{"formula": "nickel solute at the Σ9 (114)[1-10] coincidence-site-lattice symmetric tilt boundary in bcc tungsten", "case": "on the W site under the strongest compression, 1 solute/0.85 nm²", "xc": "DFT (r2SCAN)", "remark": "this method missed its lab check", "segregation energy from a substitutional site in bulk W (negative if bound) [eV]": -1.69}